Crystal  Space group  System  Theory  Remark  Result
ReOCl<sub>4</sub>  I4, no. 79  Va<sub>Cl</sub>[0] center, 30-atom simulation cell  optB86b-vdW  -  net spin magnetisation per cell 6.002 Bohr magnetons; maximum local spin moment 1.193 Bohr magnetons
Cu<sub>3</sub>TaNbO<sub>8</sub>  P1, no. 1  -  hybrid DFT (HSE06)  not the ground state  avg. distance from Ta to its 6 NNs 2.007 angstrom